With DFT-PBE, we obtain for LuAl$_3$O$_6$ [R3, #146] a CBM effective mass of 0.38 m0.

Calculations on Pb$_3$Ti$_2$O$_7$ [I4/mmm, #139] with LAK yield a CBM effective mass of 0.75 m0.

With DFT-PBEsol, we obtain for ordered Hf$_{0.75}$Zr$_{0.25}$O$_2$ [P-43m, #215] a CBM effective mass of 0.99 m0.

With DFT-r2SCAN, we obtain for SrCaHf2O6 [P4/mmm] a CBM effective mass of 0.50 m0.

With DFT-PBE, we obtain for CaMgAsBr [Pmm2, #25] a CBM effective mass of 0.21 m0.

Calculations on Ge$_2$N$_2$O [Cmc2$_1$, #36] with DFT-PBEsol yield a CBM effective mass of 0.32 m0.

Calculations on GeSi$_2$N$_4$ [R3m, #160] (at p = 8 GPa) with TPSS yield a CBM effective mass of 0.36 m0.

Calculations on Ga$_3$ScO$_6$ [R3, #146] with revPBE yield a CBM effective mass of 0.30 m0.

Calculations on YSc$_2$InN$_4$ [P4mm, #99] with mBJ yield a CBM effective mass of 0.42 m0.

With DFT-PBE, we obtain for PbCd2SSe2 [Imm2] a CBM effective mass of 0.38 m0.

Calculations on ordered MoSe$_{0.5}$Te$_{1.5}$ [P3m1, #156] ((0001) biaxial strain, ε = -0.75%) with rev-vdW-DF2 yield a CBM effective mass of 0.48 m0.

Calculations on rhombohedral BiFeO3 [R3c] (+1.5% biaxial strain in the (0001) plane) with DFT-r2SCAN yield a CBM effective mass of 4.01 m0.